- adsorbate-free Mo(110), C atom (in C4H10Ga; bonded to 3 H and C; C-C 1.52 Å) of reacted GaEt3 (split into C4H10Ga (on Mo) and C2H5 (on Mo)), adsorbed at a surface density of 0.89 × 10¹⁴ per cm²: PBEsol ΔSCF on r²SCAN+rVV10 geometries (remark: its lab check passed, but had no case like this; other products may be lower) binding energy Eb of the carbon 1s level with respect to the Fermi energy after calibration to one experimental line 284.62 eV
- HfO2(-111) (monoclinic, fluorinated, F coverage 18.3 nm⁻²), C atom (bonded to 3 H and N; one of 4 alike) of intact adsorbed SiMe2(NMe2)2, adsorbed at a surface density of 0.76 × 10¹⁴ per cm²: HSE06 ΔSCF on r²SCAN+rVV10 geometries (remark: its lab check passed, but had no case like this; the surface is metastable, as it has a lower form; a bond of the surface opens) C 1s XPS binding energy referred to the vacuum level of the surface before adsorption and calibrated to a single measured peak 293.01 eV
- clean α-Al2O3(0001) slab, C atom (in C4H10Ga; bonded to 2 H, C and Ga, and to Al of the surface) of reacted GaEt3 (split into C4H10Ga (on Al and O) and C2H5 (on Al)), adsorbed at a surface density of 0.73 × 10¹⁴ per cm²: HSE06 ΔSCF on r²SCAN+rVV10 geometries (remark: its lab check passed, but had no case like this; other products may be lower) C 1s XPS binding energy referred to the vacuum level of the surface before adsorption and calibrated to a single measured peak 289.58 eV
- NH2/H-terminated Si(100)-(2×1) (one of each per dimer, all NH2 on the same side of the dimer row), C atom (in CO; bonded to O, and to N and Si of the surface) of reacted CO (turned into CH2NO (with NH2 from the slab, on Si)), adsorbed at a surface density of 0.85 × 10¹⁴ per cm²: PBEsol ΔSCF on r²SCAN+rVV10 geometries (remark: other products may be lower; less sure, as electrons probably drifted into a level that the hole pulls down) C 1s XPS binding energy referred to the vacuum level of the surface before adsorption and calibrated to a single measured peak 290.96 eV
- Ru(0001), with a quarter layer of O in hcp hollows (2×2), C atom (bonded to O and 2 C, and to Ru of the surface) of intact adsorbed hexafluoroacetylacetone (enol), coverage 0.99 per nm²: r²SCAN ΔSCF on r²SCAN+rVV10 geometries (remark: its lab check passed, but had no case like this) binding energy Eb of the carbon 1s level with respect to the Fermi energy after calibration to one experimental line 285.39 eV
- α-cristobalite SiO2(101) with 4.9 single silanols per nm², C atom (in C2H7Si; bonded to 3 H and Si; one of 2 alike) of the adsorbed product of the step O-SiMe2(NMe2)* → O-SiHMe2* + MeN=CH2 (earlier: SiMe2(NMe2)2 binds at O-H and loses NMe2 as HNMe2), coverage 0.61 per nm²: PBEsol ΔSCF on r²SCAN+rVV10 geometries (remark: its lab check passed, but had no case like this; the product may have lower forms) C 1s XPS binding energy referred to the vacuum level of the surface before adsorption and calibrated to a single measured peak 289.92 eV
- clean (110) surface of RuAl, C atom (in C2H5Ga; bonded to 3 H and C) of reacted GaEt3 (split into C2H5Ga (on Al and Ru) and 2 × C2H5 (on Ru)), adsorbed at a surface density of 1.00 × 10¹⁴ per cm²: RPBE ΔSCF on r²SCAN+rVV10 geometries (remark: its lab check passed, but had no case like this; other products may be lower; the hole is probably overscreened in this small cell; a charge-transfer final state, so the main line may lie higher) binding energy Eb of the carbon 1s level with respect to the Fermi energy after calibration to one experimental line 285.08 eV
- (111)-oriented TiN with O on every N site of the next growth layer and H attached to one of every three such O atoms, C atom (in C6H19N2Si, which has no bond to the surface; bonded to 3 H and N; C-N 1.46 Å) of reacted SiMe2(NMe2)2 (turned into C6H19N2Si (with H from the slab, with no bond to the surface)), adsorbed at a surface density of 1.08 × 10¹⁴ per cm²: RPBE ΔSCF on r²SCAN+rVV10 geometries (remark: its lab check passed, but had no case like this; an idealized termination; other products may be lower; the hole is probably overscreened in this small cell; a charge-transfer final state, so the main line may lie higher) binding energy Eb of the carbon 1s level with respect to the Fermi energy after calibration to one experimental line 287.00 eV
- bare MgO(100), C atom (bonded to 3 H and Al, and to Mg of the surface) of intact adsorbed AlMe3, coverage 0.71 per nm²: r²SCAN ΔSCF on r²SCAN+rVV10 geometries (remark: its lab check passed, but had no case like this) C 1s XPS binding energy referred to the vacuum level of the surface before adsorption and calibrated to a single measured peak 287.76 eV
- bare W(110), C atom (bonded to 2 H, O and C) of intact adsorbed BuOH, coverage 0.88 per nm²: RPBE ΔSCF on r²SCAN+rVV10 geometries (remark: its lab check passed, but had no case like this) binding energy Eb of the carbon 1s level with respect to the Fermi energy after calibration to one experimental line 286.63 eV
- (111) surface of iridium with 25% of its fcc hollows occupied by oxygen in a 2×2 superstructure, C atom (bonded to 2 F, and to Ir of the surface) of intact adsorbed CF2, adsorbed at a surface density of 0.98 × 10¹⁴ per cm²: r²SCAN ΔSCF on r²SCAN+rVV10 geometries (remark: its lab check passed, but had no case like this; at best metastable, as a reacted form is lower) binding energy Eb of the carbon 1s level with respect to the Fermi energy after calibration to one experimental line 287.68 eV
- bare Co(0001), C atom (bonded to H and 2 O) of intact adsorbed HCOOH, coverage 1.19 per nm²: r²SCAN ΔSCF on r²SCAN+rVV10 geometries binding energy Eb of the carbon 1s level with respect to the Fermi energy after calibration to one experimental line 287.28 eV